Calculations on an isolated slab with 6 metal-atom layers built from bulk ferroelectric Pca21 ZrO2 in the (011) orientation (polar axis along c, clean surfaces) with PBEsol on r²SCAN+rVV10 geometries (remark: not checked against measurements) yield an energy of the crystal that it was cut from relative to the bulk monoclinic (P21/c) phase of 52.3 meV per cation.
With LDA on r²SCAN+rVV10 geometries, we obtain for a substrate-free HfO2 film 6 cation layers thick, cut parallel to the (010) plane of the non-polar Pbcn crystal (Miller indices referred to a 4.9 × 5.7 × 5.2 Å cell, 1 H2O adsorbed per 25 Å² surface cell on each side) (remark: not checked against measurements) an energy of the crystal that it was cut from relative to the bulk monoclinic (P21/c) phase of 184.9 meV per cation.